Calculated properties

Crystal, Symmetry, System, Theory, Calculated minimum direct band gap [eV], lab value
zinc-blende Si₀.₅Ge₀.₅, F4̄3m, -1.6% biaxial strain in the (110) plane, DFT-PBE, 1.419, -
B1 PbS, -, -1.2% uniaxial strain along [001], DFT-PBEsol, 0.165, "unstrained PbS (rocksalt, Fm-3m): smallest direct gap 0.41 eV (300 K)"